compound & space group & theory & result \\
\hline
MoP2 & Cmc21 & r2SCAN & intraband plasma frequency 2.11 eV; vF,rms 3.84 ×10⁵ m/s; bulk resistivity × electron mean free path 48.3 ×10⁻¹⁶ Ω m²; ωp,min 1.83 eV; maximum plasma frequency 2.39 eV; product of resistivity and electron mean free path along the most favourable axis 34.9 ×10⁻¹⁶ Ω m² \\
Cs3Au2Br7 & I4/mmm, no. 139 & r2SCAN+rVV10 & occupation n_5p per Cs atom 6.0; DOS-weighted average of E − EF over occupied Cs 5p states -7.79 eV; occupation n_5d per Au atom 9.5; DOS-weighted average of E − EF over occupied Au 5d states -3.77 eV; occupation n_4p per Br atom 5.5; DOS-weighted average of E − EF over occupied Br 4p states -2.58 eV \\